DFT results

We ran r2SCAN meta-GGA on La5Ga4 [C2/m] and found that its lattice constant a is 11.29 Å, its b lattice parameter is 4.746 Å, its c-axis lattice parameter is 10.74 Å, its theoretical density is 6.279 g/cm³, its mean nearest-neighbor separation is 2.950 Å and its conventional unit-cell parameter β is 116.5 deg. When NiRu4 [I4/mmm] is calculated with r2SCAN meta-GGA, the formation energy from the elements is 0.15 eV/atom.